DFT results

Task: estimate the r²SCAN+rVV10 result for SnAgSc [#46].
Answer: calculated density 7.17 g/cm3, signed distance to the hull of all other phases (positive above) 6 meV/atom, energy of cohesion 4.13 eV/atom and Fermi-level density of states 0.19 per eV per atom

Q: What does r2SCAN give for Ca2In2O5 [Pnma]?
A: The calculated density is 5.07 g/cm3, the signed distance to the hull of all other phases (positive above) is 70 meV/atom and the energy of cohesion is 4.98 eV/atom.

Task: estimate the r2SCAN result for CuPt6Mn [#225].
Answer: calculated density 18.20 g/cm3 and energy of cohesion 5.46 eV/atom

Q: What does r²SCAN+rVV10 give for GaTmTe2 [#166]?
A: The calculated density is 6.86 g/cm3 and the signed distance to the hull of all other phases (positive above) is 95 meV/atom.

Task: estimate the r²SCAN+rVV10 result for Ga3SrGe [#107].
Answer: calculated density 5.79 g/cm3, signed distance to the hull of all other phases (positive above) 41 meV/atom, energy of cohesion 3.44 eV/atom and Fermi-level density of states 0.23 per eV per atom

Q: What does r2SCAN give for CoNiSb2 [P-3m1]?
A: The calculated density is 8.89 g/cm3, the signed distance to the hull of all other phases (positive above) is 38 meV/atom, the energy of cohesion is 3.73 eV/atom and the Fermi-level density of states is 0.47 per eV per atom.

Task: estimate the r2SCAN result for tricadmium silicate [#129].
Answer: calculated density 6.35 g/cm3, signed distance to the hull of all other phases (positive above) 1 meV/atom and energy of cohesion 4.32 eV/atom

Task: estimate the r2SCAN result for Sc15AuBi16S48 [#146].
Answer: calculated density 4.98 g/cm3, signed distance to the hull of all other phases (positive above) 59 meV/atom, energy of cohesion 4.21 eV/atom and Fermi-level density of states 0.00 per eV per atom

Task: estimate the r2SCAN result for SnLa2CaO6 [#146].
Answer: calculated density 5.81 g/cm3, signed distance to the hull of all other phases (positive above) 98 meV/atom and energy of cohesion 6.05 eV/atom

Task: estimate the r2SCAN result for pyrochlore lutetium stannate.
Answer: calculated density 8.47 g/cm3, signed distance to the hull of all other phases (positive above) -27 meV/atom and energy of cohesion 5.94 eV/atom

Task: estimate the r2SCAN result for RbAu3Se2 [P-3m1].
Answer: calculated density 7.78 g/cm3, signed distance to the hull of all other phases (positive above) -23 meV/atom and energy of cohesion 3.18 eV/atom

Q: What does r²SCAN+rVV10 give for K3Pt4Tl4 [I-43m]?
A: The calculated density is 9.80 g/cm3, the signed distance to the hull of all other phases (positive above) is 4 meV/atom, the energy of cohesion is 3.56 eV/atom and the Fermi-level density of states is 0.39 per eV per atom.

Q: What does r²SCAN+rVV10 give for Zn2TaN3 [Pmc21]?
A: The calculated density is 7.70 g/cm3, the signed distance to the hull of all other phases (positive above) is 118 meV/atom and the energy of cohesion is 4.95 eV/atom.

Q: What does r²SCAN+rVV10 give for CdCaO2 [#123]?
A: The calculated density is 5.80 g/cm3, the signed distance to the hull of all other phases (positive above) is 2 meV/atom and the energy of cohesion is 4.62 eV/atom.

Task: estimate the r2SCAN result for BiPtPd2 [#51].
Answer: calculated density 14.67 g/cm3, signed distance to the hull of all other phases (positive above) 36 meV/atom, energy of cohesion 4.21 eV/atom and Fermi-level density of states 0.39 per eV per atom

Q: What does r2SCAN give for Ti6C2N [C2/m]?
A: The calculated density is 4.64 g/cm3, the signed distance to the hull of all other phases (positive above) is 37 meV/atom, the energy of cohesion is 6.30 eV/atom and the Fermi-level density of states is 0.85 per eV per atom.

Task: estimate the r2SCAN result for ZnCN2 [R-3m].
Answer: calculated density 4.13 g/cm3, signed distance to the hull of all other phases (positive above) 52 meV/atom and energy of cohesion 4.75 eV/atom

Task: estimate the r²SCAN+rVV10 result for Ga4BiAs3 [P-43m].
Answer: calculated density 6.02 g/cm3, signed distance to the hull of all other phases (positive above) 57 meV/atom, energy of cohesion 3.26 eV/atom and Fermi-level density of states 0.00 per eV per atom

Q: What does r2SCAN give for GaNiY [#62]?
A: The calculated density is 6.75 g/cm3, the signed distance to the hull of all other phases (positive above) is -28 meV/atom, the energy of cohesion is 4.53 eV/atom and the Fermi-level density of states is 0.60 per eV per atom.

When Ca3Al2O6 (phase not stated) is measured, the density is 3.038 g/cm³ (298 K, cubic).
Q: What does r2SCAN give for Ca3Al2O6 [P1]?
A: The calculated density is 2.72 g/cm3, the signed distance to the hull of all other phases (positive above) is 123 meV/atom and the energy of cohesion is 5.94 eV/atom.

Task: estimate the r2SCAN result for Zn3Ca5 [#140].
Answer: calculated density 2.81 g/cm3, signed distance to the hull of all other phases (positive above) -3 meV/atom, energy of cohesion 2.05 eV/atom and Fermi-level density of states 0.93 per eV per atom

Task: estimate the r2SCAN result for YLuO3 [#62].
Answer: calculated density 7.69 g/cm3, signed distance to the hull of all other phases (positive above) 74 meV/atom and energy of cohesion 7.19 eV/atom

Task: estimate the r2SCAN result for Ni4Li3Ge2 [#164].
Answer: calculated density 6.51 g/cm3, signed distance to the hull of all other phases (positive above) 26 meV/atom, energy of cohesion 3.74 eV/atom and Fermi-level density of states 0.41 per eV per atom

Experimentally, GeSb2Te4 (R-3m) has a density of 6.467 g/cm³ (stable, layered, calculated from lattice parameters).
Q: What does r²SCAN+D4 give for hexagonal GST124?
A: The calculated density is 6.29 g/cm3.